Calculated properties

At the LAK on r2SCAN geometries level, SiGe (F-43m) with Mn on 1.56% of the Ge sites (3.7×10²⁰ cm⁻³) (ordered alloy, periodic array of neutral dopants, at the undoped r2SCAN lattice, no spin-orbit coupling) (remark: not checked against measurements; its carriers are neither clearly free nor bound; the valence band edge is ill-defined) shows a doping-induced energy shift of the lowest VBM sublevel, majority spin of -0.177 eV, a majority-spin spectral weight of the lowest VBM sublevel of 66 %, a change in energy with doping of the next-to-lowest level split from the top of the valence band, for majority spin of 0.576 eV and a VBM spectral weight in the second lowest of its split levels (majority spin) of 32 %.
According to r2SCAN+rVV10, the band of the C-H stretch of CH2 bonded to three Mo (the lower in wavenumber of 2 such; one mode per cell) at the reacting site after the step Me* → CH2* + H* (earlier: Me is adsorbed alone) on bare Mo(110) (1.1 nm² cell) (remark: not checked against measurements; the product may have lower forms) has an absolute IR intensity A per cell (E-field perpendicular to the surface) of 0.3 km/mol.
At the r2SCAN on r2SCAN+rVV10 geometries level, intact adsorbed HF on bare β-Si3N4(10-10) (coverage 0.76 per nm²) (remark: at best metastable, as a reacted form is lower) shows a vacuum level with the adsorbate relative to that of the adsorbate-free surface of -0.49 eV.
According to HSE06, N on O's site next to a vacancy of Y in cubic Y2O3 [Ia-3] (charge -1, spin 1/2, on the Y site with 6 O at a mean 2.28 Å, about C1 symmetry, nucleus: Y with 5 O at 2.25 to 2.30 Å and 1 N at 2.41 Å, 2.41 Å from the atom with the most spin) (remark: this charge is never the stable one; the isotropic part lacks core polarization) has an isotropic part of the ⁸⁹Y hyperfine tensor of 5.32 MHz and an axial component b of the ⁸⁹Y hyperfine tensor (where A∥ = a + 2b) of -0.73 MHz.
At the DD-RSH-CAM level, Ce on the Ge site in hexagonal GeO2 (remark: not checked against measurements) shows a lower limit of the stable charge states of -1 e.
At the LAK with a full core hole on r2SCAN geometries level, an O atom (neighbours Zn at 1.89 Å (which has 3 O), Zn at 1.96 Å (4 O), Zn at 2.00 Å (4 O), Zn at 2.05 Å (4 O); 3.11 Å from the defect) at an O vacancy (charge 0; the missing O was bonded to 2 In and 2 Zn; nearest metals In at 1.5 Å, Zn at 1.9 Å, Zn at 2.4 Å, In at 2.5 Å and Zn at 2.9 Å) in indium zinc oxide (amorphous, 1 In per 2 Zn) (spectrum broadened by 1 eV, photon energies calibrated using the experimental ZnO peak) (remark: such values missed their lab check; a learned potential made the glass; includes a lasting rearrangement of the glass) shows an O K-edge absorption onset at a cross section of 0.25 Mb of 532.00 eV, a centroid energy of the O K-edge absorption spectrum between 528 and 548 eV of 538.67 eV, an energy of the 1st of 4 peaks in the oxygen K-edge X-ray absorption spectrum of 534.5 eV, an O K-edge XAS peak position (peak 2 of 4) of 536.9 eV, an O K-edge XAS peak energy E_peak (3rd of 4) of 542.5 eV and an energy of the 4th of 4 peaks in the oxygen K-edge X-ray absorption spectrum of 547.1 eV.
According to r2SCAN+rVV10, a short-circuited TiN(111)/ZrO₂(001)/TiN(111) capacitor with a polar Pca2_1 film and Ti-terminated electrodes (8 cation planes thick, rock-salt TiN strained to fit the film, abrupt single-domain model, polarization counted from cubic fluorite, with 1/2 O removed for each outermost cation at its top interface, polarized away from the top interface, planes counted from the interface that the polarization points away from) (remark: not checked against measurements) has a layer-averaged cation Bader charge (cation layer 7) of 2.62 e and a layer-averaged cation Bader charge (cation layer 8) of 1.82 e.
At the rev-vdW-DF2//r2SCAN+rVV10 level, the etch step CH3Cl(g) → CH3 (on 1 As) + Cl (on 1 In) (CH3Cl breaking its C-Cl bond) on bare (110) surface of InAs (A_cell = 1.57 nm²) (remark: not checked against measurements) shows a binding energy of the reactant to the surface (negative if bound) of -0.47 eV and an energy of the product state with respect to the non-interacting reactants of -1.31 eV.
At the HSE06 on r2SCAN geometries level, an In atom (bonded to 6 O at 2.06 to 2.56 Å) in amorphous multicomponent oxide with In, Ga and Zn cations in a mole ratio of 2:1:2 (melt-quench model no. 7, without defects) (remark: such values missed their lab check, which had only other elements; a learned potential made the glass) shows a ¹¹⁵In nuclear quadrupole coupling constant (C_Q) of 243 MHz.
At the CCSD(T)//ωB97X-D3(BJ) level, the gas-phase DEA pathway of HfCl₃(NCO) with HfCl₃⁻ as the ionic fragment and NCO as the neutral fragment (remark: not checked against measurements) shows an Eth (thermochemical, 0 K) of 4.00 eV.
According to r2SCAN ΔSCF on r2SCAN+rVV10 geometries, an N atom (bonded to 2 H and C, and to Hf of the surface; donating an H bond to O) of intact adsorbed aniline on hydroxylated m-HfO₂(-111) surface with terminal OH, bridging OH and H₂O coverages of 2.3, 2.3 and 2.3 nm⁻² (surface coverage 0.76 nm⁻²) (remark: not checked against measurements) has a N 1s CLS vs. N bonded to 2 H and C in gaseous benzenamine of -0.28 eV, an initial-state part of the N 1s shift (relative to N bonded to 2 H and C in gaseous aniline) of 1.10 eV and a final-state (screening) part of the N 1s shift (relative to N bonded to 2 H and C in gaseous aniline) of -1.38 eV.
According to HSE06 on r2SCAN geometries, an O atom (bonded to 2 In and 2 Zn; 3.25 Å from the defect) at an O vacancy (charge +2; the missing O was bonded to 1 In and 3 Zn; nearest metals Zn at 2.2 Å, Zn at 2.4 Å, Zn at 2.4 Å, In at 2.6 Å and Zn at 3.1 Å) in amorphous In-Zn oxide (In:Zn = 1:3) (remark: such values missed their lab check; a learned potential made the glass) has a ¹⁷O quadrupolar coupling constant C_Q of -2.85 MHz.
According to r2SCAN+rVV10, GaN(10-10):NH₂,H (one NH₂ per top Ga, one H per top N) with 6.1 NH₂ nm⁻² → Br (0.99 nm² slab cell) has a Bader charge state (average net charge) of newly added Br attached to 1 Ga of -0.54 e and a mean bonded Br-Ga interatomic distance, added Br attached to 1 Ga of 2.313 Å.
According to r2SCAN+rVV10//rev-vdW-DF2, ZrBr₄* + H* → ZrBr₃* + HBr* at the Si-terminated (021) facet of ZrSi₂, Miller indices referred to axes c < a < b (remark: the same calculation in rev-vdW-DF2 missed its lab check; the path's real top is probably higher; only an estimate, as no saddle converged) has an activation energy Ea (reference: reactants adsorbed separately) of 2.22 eV.
At the HSE06-D3(BJ)//r2SCAN+rVV10 with a CCSD(T) cluster correction level, the etch step (*C)3Si• + Cl2(g) → (*C)3SiCl + Cl(g) (the dangling bond taking Cl from Cl2) on 4H-SiC(0001) surface with each topmost Si atom terminated by one H atom (A_cell = 0.98 nm²) (remark: this method missed its lab check on barriers; its electronic state is in doubt; no saddle was found; on the hexagonally stacked one of this polytype's two terraces; semilocal DFT tends to lower or remove radicals' barriers) shows an overall energy barrier (largest increase from any state to a subsequent one, including desorption) of 0.07 eV.
According to RPBE//rev-vdW-DF2, Al(CH3)2Cl adsorbed on Al-terminated γ-TiAl(110) precovered with 3.7 CH3CH(CH3)O per nm² (slab cell with a surface area of 1.37 nm²) (remark: the same calculation in rev-vdW-DF2 missed its lab check on clean surfaces; an adsorbed state may be short-lived; the search may have missed a lower arrangement of the layer; it binds differently on the clean surface) has an adsorption energy difference from the bare surface (positive if weaker) of 0.92 eV.